Q: What does r2SCAN give for V11Ir (Immm)?
A: The absorption cross section per unit volume of a small sphere in water from 400 to 700 nm is 10 μm²/μm³ and the absorption cross section per unit volume of a small sphere in water from 700 to 1350 nm is 4.7 μm²/μm³.

Task: estimate the r2SCAN result for BaRh₂Sn₂ (I4/mmm).
Answer: absorption cross section per unit volume of a small sphere in water from 400 to 700 nm 20 μm²/μm³ and absorption cross section per unit volume of a small sphere in water from 700 to 1350 nm 7.2 μm²/μm³

Q: What does r2SCAN give for Rh₂NbIn (Fm-3m)?
A: The absorption cross section per unit volume of a small sphere in water from 400 to 700 nm is 7.0 μm²/μm³ and the absorption cross section per unit volume of a small sphere in water from 700 to 1350 nm is 5.5 μm²/μm³.

Task: estimate the r²SCAN+rVV10 result for Ba₃GeCl₂ (Immm).
Answer: absorption cross section per unit volume of a small sphere in water from 400 to 700 nm 18 μm²/μm³ and absorption cross section per unit volume of a small sphere in water from 700 to 1350 nm 7.3 μm²/μm³

Q: What does r2SCAN give for ErNi₄Au (F-43m)?
A: The absorption cross section per unit volume of a small sphere in water from 400 to 700 nm is 20 μm²/μm³ and the absorption cross section per unit volume of a small sphere in water from 700 to 1350 nm is 3.6 μm²/μm³.

Task: estimate the r2SCAN result for Pd5Ag2Au2 (P-1).
Answer: absorption cross section per unit volume of a small sphere in water from 400 to 700 nm 19 μm²/μm³ and absorption cross section per unit volume of a small sphere in water from 700 to 1350 nm 4.8 μm²/μm³

Q: What does r2SCAN give for Y4CuPSe2 (P2/m)?
A: The absorption cross section per unit volume of a small sphere in water from 400 to 700 nm is 18 μm²/μm³ and the absorption cross section per unit volume of a small sphere in water from 700 to 1350 nm is 14 μm²/μm³.

Task: estimate the r2SCAN result for Pd6CuAs (I4/mmm).
Answer: absorption cross section per unit volume of a small sphere in water from 400 to 700 nm 18 μm²/μm³ and absorption cross section per unit volume of a small sphere in water from 700 to 1350 nm 4.9 μm²/μm³

Task: estimate the r2SCAN result for Nb14MoRh (P4/mmm).
Answer: absorption cross section per unit volume of a small sphere in water from 400 to 700 nm 12 μm²/μm³ and absorption cross section per unit volume of a small sphere in water from 700 to 1350 nm 3.5 μm²/μm³

Task: estimate the r2SCAN result for ZnGa₈Al₅ (I-4).
Answer: absorption cross section per unit volume of a small sphere in water from 400 to 700 nm 4.9 μm²/μm³ and absorption cross section per unit volume of a small sphere in water from 700 to 1350 nm 1.5 μm²/μm³

Task: estimate the r2SCAN result for Sc₆BiSb₃As₂ (C2/m).
Answer: absorption cross section per unit volume of a small sphere in water from 400 to 700 nm 12 μm²/μm³ and absorption cross section per unit volume of a small sphere in water from 700 to 1350 nm 4.6 μm²/μm³

Q: What does r2SCAN give for ZrNbAs (I4/mmm)?
A: The absorption cross section per unit volume of a small sphere in water from 400 to 700 nm is 13 μm²/μm³ and the absorption cross section per unit volume of a small sphere in water from 700 to 1350 nm is 4.6 μm²/μm³.

Task: estimate the r2SCAN result for SbAs2P (P4mm).
Answer: absorption cross section per unit volume of a small sphere in water from 400 to 700 nm 6.8 μm²/μm³ and absorption cross section per unit volume of a small sphere in water from 700 to 1350 nm 1.5 μm²/μm³

Task: estimate the r²SCAN+rVV10 result for Y₆AgTe₃Se₂ (C2/m).
Answer: absorption cross section per unit volume of a small sphere in water from 400 to 700 nm 25 μm²/μm³ and absorption cross section per unit volume of a small sphere in water from 700 to 1350 nm 9.9 μm²/μm³

Task: estimate the r2SCAN result for LiLa₂Pt₄Ge₃ (P-4m2).
Answer: absorption cross section per unit volume of a small sphere in water from 400 to 700 nm 19 μm²/μm³ and absorption cross section per unit volume of a small sphere in water from 700 to 1350 nm 8.1 μm²/μm³

Q: What does r2SCAN give for Sc₃Ni₂Ir (P4/mmm)?
A: The absorption cross section per unit volume of a small sphere in water from 400 to 700 nm is 20 μm²/μm³ and the absorption cross section per unit volume of a small sphere in water from 700 to 1350 nm is 6.7 μm²/μm³.

Q: What does r2SCAN give for La₈NiRh₂C (P2/m)?
A: The absorption cross section per unit volume of a small sphere in water from 400 to 700 nm is 19 μm²/μm³ and the absorption cross section per unit volume of a small sphere in water from 700 to 1350 nm is 5.9 μm²/μm³.

Q: What does r2SCAN give for CeOs₂B₂ (Fddd)?
A: The absorption cross section per unit volume of a small sphere in water from 400 to 700 nm is 12 μm²/μm³ and the absorption cross section per unit volume of a small sphere in water from 700 to 1350 nm is 4.0 μm²/μm³.

Q: What does r2SCAN give for WRhPt₆ (I4/mmm)?
A: The absorption cross section per unit volume of a small sphere in water from 400 to 700 nm is 9.6 μm²/μm³ and the absorption cross section per unit volume of a small sphere in water from 700 to 1350 nm is 2.4 μm²/μm³.

Task: estimate the r2SCAN result for Ti2Pt2Cu2InAl (P-4m2).
Answer: absorption cross section per unit volume of a small sphere in water from 400 to 700 nm 13 μm²/μm³ and absorption cross section per unit volume of a small sphere in water from 700 to 1350 nm 3.7 μm²/μm³

Task: estimate the r2SCAN result for Ba2Ag4SbAs3 (P-4m2).
Answer: absorption cross section per unit volume of a small sphere in water from 400 to 700 nm 14 μm²/μm³ and absorption cross section per unit volume of a small sphere in water from 700 to 1350 nm 12 μm²/μm³

Task: estimate the r2SCAN result for Zr2Pt9Sn (P4/mmm).
Answer: absorption cross section per unit volume of a small sphere in water from 400 to 700 nm 7.9 μm²/μm³ and absorption cross section per unit volume of a small sphere in water from 700 to 1350 nm 2.2 μm²/μm³

Task: estimate the r2SCAN result for MgHfNiCu (F-43m).
Answer: absorption cross section per unit volume of a small sphere in water from 400 to 700 nm 19 μm²/μm³ and absorption cross section per unit volume of a small sphere in water from 700 to 1350 nm 8.3 μm²/μm³

Q: What does r2SCAN give for RhCu₂Zn₆ (C2/m)?
A: The absorption cross section per unit volume of a small sphere in water from 400 to 700 nm is 15 μm²/μm³ and the absorption cross section per unit volume of a small sphere in water from 700 to 1350 nm is 3.9 μm²/μm³.

Q: What does r2SCAN give for CrB-type CaSi?
A: The absorption cross section per unit volume of a small sphere in water from 400 to 700 nm is 10 μm²/μm³ and the absorption cross section per unit volume of a small sphere in water from 700 to 1350 nm is 6.6 μm²/μm³.

Task: estimate the r2SCAN result for Y₃Ni₂Al₇ (R-3m).
Answer: absorption cross section per unit volume of a small sphere in water from 400 to 700 nm 12 μm²/μm³ and absorption cross section per unit volume of a small sphere in water from 700 to 1350 nm 6.6 μm²/μm³

Q: What does r2SCAN give for La₃Rh₄Zn₄ (Immm)?
A: The absorption cross section per unit volume of a small sphere in water from 400 to 700 nm is 14 μm²/μm³ and the absorption cross section per unit volume of a small sphere in water from 700 to 1350 nm is 4.2 μm²/μm³.

Task: estimate the r²SCAN+rVV10 result for TaSe (R-3m).
Answer: absorption cross section per unit volume of a small sphere in water from 400 to 700 nm 8.9 μm²/μm³ and absorption cross section per unit volume of a small sphere in water from 700 to 1350 nm 2.3 μm²/μm³

Task: estimate the r2SCAN result for Sc2ZnAl2 (P4/mbm).
Answer: absorption cross section per unit volume of a small sphere in water from 400 to 700 nm 16 μm²/μm³ and absorption cross section per unit volume of a small sphere in water from 700 to 1350 nm 5.2 μm²/μm³

Q: What does r2SCAN give for Cu₃Ag (Imma)?
A: The absorption cross section per unit volume of a small sphere in water from 400 to 700 nm is 31 μm²/μm³ and the absorption cross section per unit volume of a small sphere in water from 700 to 1350 nm is 0.80 μm²/μm³.

Q: What does r2SCAN give for FeNi₃ (I4/mmm)?
A: The absorption cross section per unit volume of a small sphere in water from 400 to 700 nm is 11 μm²/μm³ and the absorption cross section per unit volume of a small sphere in water from 700 to 1350 nm is 4.4 μm²/μm³.

Task: estimate the r2SCAN result for Hf2ZnC (R3m).
Answer: absorption cross section per unit volume of a small sphere in water from 400 to 700 nm 21 μm²/μm³ and absorption cross section per unit volume of a small sphere in water from 700 to 1350 nm 6.5 μm²/μm³